DFT results

Crystal  System  Functional  Remark  SAM thickness (uncoated surface's top atom to molecules' top atom, H atoms excluded) [Å]
clean gold (111) surface  ordered monolayer of the carboxylic acid C12H25NO2 (R-COOH → RCOO* + ½ H2, R = 11-aminoundecyl), 5.49 molecules per nm², 2 per cell  rev-vdW-DF2  this kind of calculation missed its lab check; without the herringbone reconstruction  16.0
clean copper (110) surface  ordered monolayer of the carboxylic acid C13H26O2 (R-COOH → RCOO* + ½ H2, R = dodecyl), 5.58 molecules per nm², 1 per cell  rev-vdW-DF2  this kind of calculation missed its lab check  16.6
clean titanium (0001) surface  ordered monolayer of the amine C6H7N (R-NH2 → RNH2*, R = phenyl), 3.37 molecules per nm², 1 per cell  rev-vdW-DF2  this kind of calculation missed its lab check; r2SCAN+rVV10's magnetism here may be an artefact; a ring has leant over, and binds through its carbons; without spin, though the layer may be magnetic  3.2
clean rhodium (111) surface  ordered monolayer of the thiol C10H5F17S (R-SH → RS* + ½ H2, R = 1H,1H,2H,2H-perfluorodecyl), 3.22 molecules per nm², 2 per cell  rev-vdW-DF2  this kind of calculation missed its lab check  13.1
bare CoSi2(111), ending in a Si-Co-Si trilayer  ordered monolayer of the amine C10H6F17N (R-NH2 → RNH2*, R = 1H,1H,2H,2H-perfluorodecyl), 3.28 molecules per nm², 2 per cell  rev-vdW-DF2  this kind of calculation missed its lab check  13.0
bare wurtzite ZnO(10-10)  ordered monolayer of the carboxylic acid C7H5F9O2 (R-COOH → RCOO* + H*, R = 1H,1H,2H,2H-perfluorohexyl, H* on a surface anion), 2.39 molecules per nm², 2 per cell  rev-vdW-DF2  this kind of calculation missed its lab check  7.4
clean ruthenium (0001) surface  ordered monolayer of the thiol C6H5F9S (R-SH → RS* + ½ H2, R = 1H,1H,2H,2H-perfluorohexyl), 3.17 molecules per nm², 2 per cell  rev-vdW-DF2  this kind of calculation missed its lab check  8.8
β-Si3N4(0001) substrate with 6.0 OH sites/nm² and 6.0 NH sites/nm²  ordered monolayer of the aminosilane C15H33NSi (O-H* + R-SiMe2(NMe2) → O-SiMe2R* + HNMe2, R = undec-10-enyl), 2 molecules per nm², 1 per cell  rev-vdW-DF2  this kind of calculation missed its lab check  7.8